Simulation summary

Compound; Space group; Theory; ΔHf [eV per atom]
In4Se3; R-3m; r2SCAN+SOC; -0.49
tetragonal La2Co2SnSi; P4mm; N12; -0.68